Calculated properties

HISS predicts that a native Al interstitial (Al_i) in alpha-Al2O3 (total magnetic moment 0 μB for q = +3 and 1 μB for q = +2) (remark: one charge is never the lowest (negative U); from an extrapolated curve; such barriers missed their lab check, and real ones can be far lower) has a classical electron capture barrier at charge +3 from the configuration coordinate diagram of 0.22 eV, an E_b (Marcus), electron capture, q = +3 of 0.19 eV and a Marcus barrier for valence-band hole capture by the +2 charge state of 1.41 eV.
DD-r2SCAN predicts that Mo on Al's site in wurtzite AlN [P63mc] (net spin 2 μB at charge +1 and 1 μB at charge 0) (remark: the spin is unsure; a lower electronic state was found; from an extrapolated curve; such barriers missed their lab check, and real ones can be far lower) has a classical electron capture barrier at charge +1 from the configuration coordinate diagram of 0.84 eV.
r²SCAN gives a pair made of an O monovacancy and Zr incorporated on the Ga sublattice (V_O–Zr_Ga) in monoclinic Ga2O3 (on a 6-coordinated Ga (⟨Ga–O⟩ = 2.00 Å) and a 4-coordinated O (⟨O–Ga⟩ = 2.01 Å), M = 1 μB (q = +2) and 0 μB (q = +1), metastable structure at q = +2, +1) (remark: one charge is never the lowest (negative U); the pair isn't bound at some charges; such barriers missed their lab check, and real ones can be far lower) a classical electron capture barrier at charge +2 from the configuration coordinate diagram of 0.06 eV and an E_b (Marcus), electron capture, q = +2 of 0.05 eV.
DD-r2SCAN predicts that a pair made of Cr in an interstitial position and a substitutional Zn impurity (Cr_i–Zn_Si) in diamond cubic Si (total magnetic moment 3 μB for q = +1 and 4 μB for q = 0) (remark: from an extrapolated curve; such barriers missed their lab check, and real ones can be far lower) has a classical electron capture barrier at charge +1 from the configuration coordinate diagram of 1.19 eV.